DFT results

* •N≡Ga2Al dangling bond with an added F, near the interface of Si<sub>3</sub>N<sub>4</sub> on polar-face Al<sub>0.25</sub>Ga<sub>0.75</sub>N, depth 1.1 Å in the Al<sub>0.25</sub>Ga<sub>0.75</sub>N, N-polar (000-1) face against Si<sub>3</sub>N<sub>4</sub>, interface 2: HISS (remark: one site in one model; a lower structure may be missing; the passivant doesn't stay bonded at the defect; the defect moves or rebonds away from this site; its depth differs with its charge; the same calculation in HSE06 missed its lab check) E(-1/-2) − E<sub>V</sub>, with E<sub>V</sub> of Al<sub>0.25</sub>Ga<sub>0.75</sub>N 2.60 eV
* a Ga vacancy near the interface of SiO2 on the polar faces of Al0.25Ga0.75N, 5.8 Å into the Al0.25Ga0.75N from interface 1, the metal face, (0001), of Al0.25Ga0.75N against SiO2, at a site bonded to 4 N: TASK (remark: one site in one model; the defect moves or rebonds away from this site; not converged with the cell's size; an unsure charge correction; the same calculation in HSE06 missed its lab check) E(+3/+2) − E<sub>V</sub>, with E<sub>V</sub> of Al<sub>0.25</sub>Ga<sub>0.75</sub>N 0.94 eV
* N-on-O substitution close to the Al<sub>2</sub>O<sub>3</sub>/Al<sub>0.25</sub>Ga<sub>0.75</sub>N(0001) heterointerface, interface 1, Al<sub>0.25</sub>Ga<sub>0.75</sub>N (0001) (Ga face)/amorphous Al<sub>2</sub>O<sub>3</sub>, d = 4.7 Å into the Al<sub>2</sub>O<sub>3</sub>, site bonded to 3 Al atoms: r²SCAN (remark: one site in one model; a metastable level in HSE06; the glass itself may hold the carrier; includes a wider rearrangement of the stack; the same calculation in HSE06 missed its lab check) E(+2/+1) − E<sub>V</sub>, with E<sub>V</sub> of Al<sub>0.25</sub>Ga<sub>0.75</sub>N 0.81 eV